First-principles data

According to r²SCAN, SrMg2V2O8 (I4_1cd, #110) has an electron density of states mass of 7.9 m_e, an effective density of conduction states at 300 K of 5.6e+20 per cm³, a distance to the next conduction band of 0.00 eV, a hole mass of 9.8 m_e, a hole density of states mass of 13 m_e and an effective density of valence states at 300 K of 1.2e+21 per cm³.
According to r²SCAN, La2MgPd4Zn3 (P-4m2, #115) has a reflectance (450 nm) of 48 %, a reflectance (550 nm) of 54 %, a reflectance (633 nm) of 63 % and a reflectance (650 nm) of 65 %.
According to r2SCAN+U, Li5VO4F (Cc, #9) has a nearest neighbours (V–O) of 1.77 Å, a nearest neighbours (Li–O) of 1.90 Å and a nearest neighbours (Li–F) of 1.93 Å.
According to r2SCAN shifted to the HSE06 gap, DyNbO4 (C2/c) has a refractive index at long wavelengths of 2.10, an electronic permittivity of 4.41, a refractive index at 589 nm of 2.14, a birefringence at long wavelengths of 0.110, a birefringence at 589 nm of 0.120 and a Abbe number of 37.
According to r2SCAN shifted to the HSE06 gap, CdIr2O6 (P-31m, #162) has a refractive index at long wavelengths of 3.73, an electronic permittivity of 13.9, a refractive index at 589 nm of 2.50, a birefringence at long wavelengths of 1.924, a birefringence at 589 nm of 1.941 and an onset of direct absorption at 1 per μm of 1.35 eV.
According to r2SCAN+U, MnSbO4 (Pbcn, #60) has an other spins edge below the valence band top of 1.26 eV and an other spins edge above the conduction band bottom of 1.21 eV.
At the r2SCAN+rVV10 level, CaLaAgTeSe2 (Cmcm) shows a nearest neighbours (Ag–Se) of 2.62 Å, a nearest neighbours (Ag–Te) of 2.78 Å, a nearest neighbours (La–Se) of 3.01 Å and a nearest neighbours (Ca–Se) of 3.09 Å.
At the r²SCAN level, Pd5AuSn4 (Immm, #71) shows a reflectance (450 nm) of 51 %, a reflectance (550 nm) of 60 %, a reflectance (633 nm) of 63 % and a reflectance (650 nm) of 65 %.
At the HSE level, Sr5Ca3Si4 (Pm, #6) shows a calculated band gap of 0.84 eV.
According to r²SCAN, Sr3Th2PuN6 (C2/m, #12) has a magnetisation of 0.22 T.
According to r²SCAN, Pd2AuIn2 (Cmc2_1, #36) has a width of hyperbolic range of 0.00 eV and a mean interband ε2 from 800 to 2500 nm of 35.
At the r²SCAN level, Li3LaAs2 (P-3m1, #164) shows a shear modulus of 42.3 GPa, a Young's modulus of 100 GPa, a Poisson ratio of 0.19, a density of 4.45 g/cm³, a hydrostatic bulk modulus of 53.8 GPa and a universal anisotropy index of 0.93.
At the r²SCAN level, V4AuInC2 (P-6m2) shows an electrons per atom (filled shells, In 5p) of 2.3, a band centre from the Fermi level (filled shells, In 5p) of -3.79 eV, an electrons per atom (filled shells, C 2p) of 3.3 and a band centre from the Fermi level (filled shells, C 2p) of -4.60 eV.
According to r2SCAN+U+rVV10, Rb2NiHCl6 (C2/m) has a quadrupole coupling size (Ni) of 38.1 MHz, a highest NQR line (Ni) of 19.1 MHz, a field gradient Vzz (H) of 0.65 ×10²¹ V/m², a field gradient's asymmetry (H) of 0.01, a quadrupole coupling size (H) of 0.045 MHz and a highest NQR line (H) of 0.034 MHz.
At the r²SCAN level, La3Ni2Zn9 (Immm) shows a mean Bader basin volume (La) of 22.3 Å³, a mean Bader basin volume (Ni) of 16.4 Å³ and a mean Bader basin volume (Zn) of 17.6 Å³.
According to r²SCAN, γ′-NbCo3 has a magnetisation of 0.44 T and a spin polarisation at Fermi level of -91 %. Experimentally, NbCo3 (C15, Fd-3m) has a saturation moment per atom of 0.128 μB.